DFT results

amorphous HfO$_{2}$ with 6.7 OH/nm², reaction [C5H7O2]* + Hf(MeCp)2Me(OMe) → Me* + [C5H7O2]Hf(MeCp)2(OMe)* (Hf(MeCp)2Me(OMe) = methoxo(methyl)bis(methylcyclopentadienyl)hafnium) at a full inhibitor layer of acetylacetone (enol) (bound by Hacac + OH* → C5H7O2* + H2O; 3.3 per nm²), less one molecule per cell,, at a gas pressure of 10 Pa, in a 1.19 nm² simulation cell; transition-state theory on ωB97M-V//r²SCAN+rVV10 (remark: not checked against measurements; a product has no bond to the surface, and might desorb; one patch of a glass that a learned potential made; the product can fall back, so it assumes a further step that takes 1 s; with estimated vibrations); log10 of the net rate per site in s⁻¹ at 150 °C, ignoring competing reactions -23.2; log10 of the net rate per site in s⁻¹ at 250 °C, ignoring competing reactions -20.1; log10 of the net rate per site in s⁻¹ at 350 °C, ignoring competing reactions -19.5
disordered RuO$_{2}$/Ru(0001) with 3.8 OH nm⁻², a stand-in for ruthenium's native oxide, reaction O-H* + TiCl4 → O-TiCl3* + HCl, slab cell with a surface area of 1.57 nm²; r²SCAN+rVV10 (remark: one patch of a glass that a learned potential made; other bonds change too); d$_{TS}$(H–Cl) of the bond formed in the reaction 1.35 angstrom; d$_{TS}$(Ti–O) of the bond formed in the reaction 1.81 angstrom; d$_{TS}$(O–H) of the bond cleaved in the reaction 1.62 angstrom; d$_{TS}$(Ti–Cl) of the bond cleaved in the reaction 2.72 angstrom; lower bound on the saddle-point imaginary frequency 130 cm^-1; zero-point correction to the TS energy referenced to the separated reactants -0.10 eV
H$_{2}$ on Ge(100)-(2×1) with each dimer atom capped by a single H, adsorbed as the whole molecule, 0.78 per square nanometre; RPBE-D3//r²SCAN+rVV10 (remark: not checked against measurements); adsorbate binding energy E$_{b}$ (more negative = stronger binding) -0.07 eV
elementary step Ti(cyclo[CCHCHCHCHCH])(C$_{6}$H$_{6}$)* → Ti(C$_{6}$H$_{6}$)* + cyclo[CCHCHCHCHCH]* over Al$_{3}$Ti(110) with Al termination; RPBE//rev-vdW-DF2; activation barrier relative to the adsorbed reactant 0.00 eV
gaseous TaMe; PBE0-D3(BJ); energy of the quintet relative to the triplet 3.3 kJ/mol; energy of the broken-symmetry singlet relative to the triplet 22.7 kJ/mol
Hf$_{2}$Si (No. 140), hafnium self-interstitial; r²SCAN + transition-state theory with r²SCAN vibrations (remark: this method missed its lab check on diffusion in compounds; a lower path may exist); log₁₀ of the defect's own diffusivity parallel to c (cm²/s, not multiplied by defect concentration) at 300 °C -7.8
CH$_{2}$CH$_{2}$OH adsorbed on the Ir (111) facet; r²SCAN+rVV10//rev-vdW-DF2 (remark: the same calculation in rev-vdW-DF2 missed its lab check); E$_{form}$ (ref. CH$_{4}$(g), H$_{2}$O(g), H$_{2}$(g)) 1.10 eV
amorphous InGaZnO4, Zn atom (bonded to 5 O; to 4 O without the defect; 3.93 Å from the defect) at interstitial H (charge -1; as a hydroxyl; nearest metals Ga at 2.2 Å, Zn at 2.3 Å, Ga at 2.7 Å, Ga at 2.7 Å and In at 3.0 Å); r2SCAN (remark: not checked against measurements; a learned potential made the glass; metals trap two of the electrons, and in HSE06 such forms are almost never as stable as charge +1; without the cell's charged background, about 0.2 eV higher per unit of positive charge; with the core hole its sign may differ); initial-state contribution to the Zn 1s binding energy shift from the average over Zn atoms in the defect-free film -0.01 eV; initial-state Zn 1s core-level shift (CLS) from the same atom's binding energy in the pristine structure -0.44 eV
F⁻-induced Sn–O bond scission in the SnO$_{2}$ model cluster Sn(OH)$_{3}$-OSn(OH)$_{3}$ in water, 3 added explicit waters, c(etchant) = 1 mol/L, via initial addition of the new group to the metal; ωB97M-V/SMD//B3LYP-D4 (remark: this method missed its lab check; the change with temperature is unreliable; another path, with a much lower barrier, may be taken instead; the metal has fewer neighbors than in many solids, so may react far more easily than its film; the metal may hold too few waters; ωB97M-V's barriers on metals are below measured ones; forms with a further bridge, which can be much lower, were left out); Gibbs free energy barrier at 80 °C (largest rise from the reactants or any preceding minimum) 36.0 kJ/mol; log10 of the Eyring rate constant per bond (s⁻¹) at 80 °C and 1 M etchant 7.5
gas-phase DEA reaction InHBr$_{2}$ + e⁻ → InHBr + Br⁻; B2GP-PLYP-D3(BJ)//ωB97X-D3(BJ) (remark: not checked against measurements); reaction threshold energy from thermochemistry at 0 K 0.15 eV
HNMe2 adsorbed on α-cristobalite SiO2(101) with 4.9 F per nm², adsorbed as the whole molecule, 0.61 per square nanometre; HSE06-D3//r²SCAN+rVV10 (remark: not checked against measurements); adsorbate binding energy E$_{b}$ (more negative = stronger binding) -0.63 eV
a-GaZnO (Ga:Zn = 5:1), Ga atom (bonded to 4 O; 2.95 Å from the defect) at an O vacancy holding one H (charge +1; as H on metal; the missing O was bonded to 2 Ga and 1 Zn; nearest metals Ga at 1.9 Å, Ga at 2.0 Å, Ga at 3.2 Å, Ga at 3.3 Å and Zn at 3.5 Å); r2SCAN (remark: such values missed their lab check; a learned potential made the glass); ⁷¹Ga NMR quadrupolar coupling parameter C_Q -10.2 MHz; EFG tensor asymmetry 0.70
the gas-phase oxidative addition Ir(acac)(CO)2 + HI → IrH(acac)I(CO)2, acac: acetylacetonate; ωB97X-D3(BJ); entropy of the singlet transition state relative to the separated reactants at 298 K and 1 bar -147.7 J/(mol K); zero-point energy correction to the activation enthalpy from separated reactants (singlet pathway) 3.2 kJ/mol
gaseous VO(OiPr)3⁺, doublet, cation of: triisopropoxooxovanadium; ωB97X-D3(BJ); lowest Hirshfeld spin population on one isopropoxo ligand 0.00; highest Hirshfeld spin population on one isopropoxo ligand 0.95
single gas-phase pair of neutral Kr and Ag atoms, unrestricted formalism, lowest electronic state obtained; scalar-relativistic r²SCAN; net number of unpaired electrons at 2.4 Å 1; net number of unpaired electrons at 2.6 Å 1; net number of unpaired electrons at 2.8 Å 1; net number of unpaired electrons at 3 Å 1
bond scission in SiH$_{3}$N(C(CH$_{3}$)(NCH(CH$_{3}$)$_{2}$))(CH(CH$_{3}$)$_{2}$)* giving iPr-amd* + SiH$_{3}$* on CoSi(100) with mixed Co/Si termination, iPr-amd: N,N'-diisopropylacetamidinate; harmonic transition-state theory on r²SCAN+rVV10//rev-vdW-DF2 (remark: the same calculation in rev-vdW-DF2 missed its lab check on barriers; a lower path, on which other bonds change too, may exist; it probably has a faster way to split; the slab's lower magnetic state isn't used); log10(k$_{f}$/s⁻¹) at 200 °C -5.6; log10(k$_{f}$/s⁻¹) at 300 °C -2.4; log10(k$_{f}$/s⁻¹) at 400 °C -0.2; log10 of the reverse rate coefficient in s⁻¹ per surface site at 300 °C, for unit coverages of the reacting species -8.3; log10 of the reactive sticking coefficient at 300 °C 0.0